{"formula": "MgZnO2 (Pmc21) with W on 3.12% of the Mg sites (6.6×10²⁰ cm⁻³)", "case": "ordered alloy, periodic array of neutral dopants, at the undoped r2SCAN lattice, site symmetry m, no spin-orbit coupling", "xc": "LAK on r2SCAN geometries", "remark": "not checked against measurements; another form is close in energy, and other methods may prefer it", "CBM weight on W [%]": 11, "CBM spin splitting (minority − majority) [eV]": -0.312}
{"formula": "W-doped InGaZnO₄ (R3m, 4% of Ga sites, 4.9×10²⁰ cm⁻³)", "case": "Ga and Zn in separate layers, periodic neutral dopants, undoped r2SCAN lattice, site symmetry 3m, no SOC", "xc": "r²SCAN", "remark": "not checked against measurements; another form is close in energy, and other methods may prefer it", "CBM weight on W [%]": 0.5, "CBM spin splitting (minority − majority) [eV]": 0.013}